{"formula": "Sb2Ga2S5Se", "sg": "C2", "xc": "WC", "calculated band gap [eV]": 1.15}
{"formula": "Pd2NiGe4", "sg": "R-3m, #166", "xc": "r²SCAN+rVV10", "calculated band gap [eV]": 0.00}
{"formula": "SrPb5Te6", "sg": "C2/m, #12", "case": "ε_biax = +3% in the (001) plane, all other strains zero", "xc": "revPBE0", "calculated band gap [eV]": 2.21}
{"formula": "WInO4", "sg": "P-3m1", "xc": "HSE06", "calculated band gap [eV]": 5.21}
{"formula": "MgRh4CoGa2", "sg": "P4/mmm, #123", "case": "+3.6% shear, axes [001] and [110]", "xc": "PBEsol+DMFT", "calculated band gap [eV]": 0.00}
{"formula": "Ti2InN MAX phase", "case": "-2.4% strain applied along the [1-100] axis", "xc": "PBEsol+DMFT", "calculated band gap [eV]": 0.00, "expt.": "unstrained Ti2InN (Cr2AlC type, P63/mmc): band gap 0 eV (a metal, no gap)"}
{"formula": "OsS2Br12", "sg": "C2/m", "xc": "HSE06", "calculated band gap [eV]": 1.24}
{"formula": "Ti2NbNi3", "sg": "Amm2, #38", "xc": "PBEsol", "calculated band gap [eV]": 0.00}
{"formula": "KYIn2Cl6", "sg": "R3, #146", "case": "+4.5% shear, axes [1-100] and [0001]", "xc": "DD-RSH-CAM", "calculated band gap [eV]": 5.80}
{"formula": "Y6PbGe3Si4", "sg": "P1, #1", "xc": "HSE06", "calculated band gap [eV]": 0.00}
{"formula": "Ru3Co3Ni", "sg": "I4mm, #107", "case": "-4.5% isotropic strain within the (001) plane", "xc": "HSEsol", "calculated band gap [eV]": 0.00}
{"formula": "Sn3Br4I2", "sg": "P-3m1, #164", "xc": "r2SCAN", "calculated band gap [eV]": 2.12}